First-principles data

At the PBEsol on HSE06 geometries level, a complex of a substitutional Be impurity at the Ga site and a substitutional Ca impurity at the Ga site in β-Ga₂O₃ [C2/m] (charge -1, spin 1/2, on the Ga site with 4 O at a mean 1.84 Å and the Ga site with 6 O at a mean 2.00 Å, about C1 symmetry, nucleus: Ga with 6 O at 1.92 to 2.06 Å, 2.06 Å from the atom with the most spin) shows a ⁶⁹Ga quadrupolar coupling constant CQ of 13.8 MHz and a spin density integrated over the atom's Voronoi cell of -0.004 electrons.

According to rev-vdW-DF2, Br-for-N substitution at one site 0.8 Å below the N-terminated epsilon-TaN(101̄1) surface (Br relaxes off the site) (remark: this method missed its lab check on pure metals; metastable, as the impurity lies lower away from the site) has a substitution energy of Br for N, Br from gaseous HBr minus ½ H₂, N returned to gaseous NH₃ minus 3/2 H₂ of -0.24 eV and an impurity segregation energy, E(this site) − E(same site type 4.8 Å deep) of -7.80 eV.

At the r²SCAN + one-dimensional multiphonon theory with HSE06 coupling level, interstitial W in α-Al2O3 [R-3c] (net spin 1 μB at charge +1 and 0 μB at charge 0) (remark: the carrier changes its orbital on the way; other routes probably dominate; depends on where the coupling is taken; such values missed their lab check badly, and real capture can be far faster) shows a direct NMP electron capture cross section, 300 K, charge state +1 of 2.3e-16 cm².

At the DFT-HSE06 level, a complex of a substitutional As atom and a substitutional Sb atom in diamond cubic Si (net spin 1 μB at charge +1 and 0 μB at charge 0) (remark: it has rearranged away from the named sites; the pair isn't bound at some charges; such values missed their lab check) shows a lattice relaxation energy in charge state +1, starting from the relaxed structure of charge state 0 of 0.71 eV.

According to rev-vdW-DF2, the band of the Ga-O stretch of O bonded to Al and Ga (mixed with the Al-O stretch of O bonded to Al and Ga; one mode per cell) at the reacting site after the step AlMe2* → AlMe* + Me* (earlier: AlMe3 monomer dissociates at its bond to Me) on adsorbate-free amorphous InGaZnO₄ (1.2 nm² cell) (remark: one small patch, and a learned potential made the glass; the product may have lower forms) has a mean length of the bonds involved in the stretch of 1.801 Å.

According to DFT-r2SCAN, a Ga atom (bonded to 4 O; 3.83 Å from the defect) at an O vacancy (charge 0; the missing O was bonded to 2 Ga and 2 Zn; nearest metals Ga at 1.2 Å, Ga at 1.6 Å, Zn at 2.4 Å, Zn at 2.4 Å and Zn at 3.4 Å) in amorphous Ga-Zn oxide (Ga:Zn = 1:1) (remark: such values missed their lab check; a learned potential made the glass) has a ⁷¹Ga QCC (C_Q) of 25.9 MHz and an EFG asymmetry parameter η of 0.62.

According to RPBE, a single Sb adatom on Fe(100) (remark: not checked against measurements) has an Eb of the adatom relative to the free atom (negative = bound) of -3.823 eV.

According to DFT-r2SCAN, the Ta-O pair (Ta on Nb's site and interstitial O) in Nb [Im-3m] (108-site supercell, 2.04 Å apart, sharing 4 host neighbours, O beside 5 Nb) has an excess relaxation volume of the pair over the two separated defects combined of 0.1 Å³, a maximum host-atom displacement of 0.40 Å, a Bader charge on Ta of 0.04 e, a shortest Ta-Nb interatomic distance of 2.74 Å, an offset Δr(Ta) from the lattice site of 0.39 Å and a Bader charge on O of -1.38 e.

According to PBEsol (partly with r²SCAN force constants) + T-matrix, a substitutional H impurity at the O site in m-HfO₂ (threefold O site, charge -1, H relaxed off the site) (remark: not checked against measurements; the defect's scattering is probably a little low; a charged defect's resonance can depend on the cell's size; the change in the bonds probably reaches beyond the atoms calculated; the host's anharmonic force constants fit less well than usual; rough, as an atom is too loosely held to be harmonic) has a lowest resonance frequency in phonon scattering from the phase shifts, including broad resonances of 2.3 THz.

At the DD-PBE0 on HSE06 geometries level, a complex of a substitutional O impurity at the N site and a H interstitial defect in h-BN (at the measured lattice, charge +1, spin 1/2, about Cs symmetry, nucleus: B with 3 N at 1.44 to 1.46 Å, 2.98 Å from the atom with the most spin, mean of 2 alike) shows a ¹¹B Fermi contact term A_iso of -4.75 MHz, a dipolar hyperfine coupling T of ¹¹B (A∥ = a_iso + 2T) of 0.89 MHz, a boron-11 quadrupole coupling constant (QCC) of 3.66 MHz and a spin density integrated over the atom's Voronoi cell of 0.003 electrons.

At the optB88-vdW//rev-vdW-DF2 level, CH₂CCHNCH adsorbed on θ-CuAl₂(101) (Al/Cu-terminated) (remark: the same calculation in rev-vdW-DF2 missed its lab check) shows a formation energy referenced to gas-phase CH₄, NH₃ and H₂ of 5.48 eV.

According to DFT-r2SCAN, an H atom (neighbours In at 1.72 Å (which has 4 O); nearest O at 2.44 and 2.89 Å) at an O vacancy holding two H (charge 0; as two H on metals; the missing O was bonded to 2 In and 1 Ga; nearest metals Ga at 1.9 Å, In at 2.0 Å, In at 2.1 Å, In at 3.4 Å and In at 3.8 Å) in amorphous In-Ga mixed oxide with a molar In-to-Ga ratio of 2:1 (remark: such values missed their lab check, which had only other elements; a learned potential made the glass; the structure isn't a minimum in HSE06; includes a lasting rearrangement of the glass) has a ²H C_Q of 0.057 MHz and an EFG asymmetry parameter η of 0.11.

According to r²SCAN+rVV10, MoF₆/hydroxylated bixbyite In₂O₃(111), bridging OH density 3.4 nm⁻² (coverage 0.56 per nm², intact) (remark: not checked against measurements; at best metastable, as a reacted form is lower in r2SCAN+rVV10; a bond of the surface opens) has an energy of adsorption, negative when adsorption is favorable of -2.20 eV.

According to DFT-r2SCAN, a substitutional N impurity at the O site in zircon-type HfSiO₄ (net spin 1 μB at charge 0 and 0 μB at charge -1) (remark: such values missed their lab check) has a lattice relaxation energy in charge state 0, starting from the relaxed structure of charge state -1 of 1.13 eV, a Huang-Rhys parameter for charge state 0, from the relaxed geometry of charge state -1 of 29, an effective phonon energy at charge 0, 0/-1 configuration coordinate of 33 meV, a lattice relaxation energy in charge state -1, starting from the relaxed structure of charge state 0 of 1.18 eV, a Huang-Rhys parameter for charge state -1, from the relaxed geometry of charge state 0 of 28 and an effective phonon energy at charge -1, 0/-1 configuration coordinate of 35 meV.

At the HSE06 on r²SCAN+rVV10 geometries level, an unsupported (001) nanosheet comprising 6 cationic layers of orthorhombic Pca21-ZrO₂ (polar axis c, with 3 H2O taken up on each face per 27 Å² cell, faces named by its polarization as cut) (remark: the same calculation in r2SCAN+rVV10 missed its lab check; the film left that phase as it relaxed, and what it became depends on the search; rough, as the bare film leaves this phase) shows an integral adsorption energy per H₂O, starting from the uncovered film (negative for exothermic uptake) of -0.949 eV.

According to ωB97M-V//r²SCAN+rVV10, the reaction O-Co(C5H5)* + N2H4 → O-Co(NHNH2)* + CpH (co-reactant's ligand exchange; following O-H* + CoCp2 → O-Co(C5H5)* + CpH; the grafted Co is bonded to one O and one OH of the surface) on α-cristobalite SiO₂(101) with 4.9 Q3 silanols (single Si-OH) per nm² (1.63 nm² cell) (remark: not checked against measurements; its electronic state is in doubt; the reference surface isn't in its lowest form) has a pre-reaction adsorption energy, negative when bound of -1.45 eV, a reaction energy ΔE, separated reactants → separated products, at the most favorable site found of 1.11 eV and an energy of reaction from isolated reactants to adsorbed products, before any product desorbs of 0.23 eV.